DFT results

tetragonal CdSiBi2 [I-42d, #122], (110) surface, 6.9 Å thick layer
functional: r²SCAN
surface energy: 0.37 J/m²

trigonal H2NiO2 [P-3m1, #164], freestanding sheet, 1L nanosheet
functional: LDA+U
largest spin moment on one atom: 1.689 μB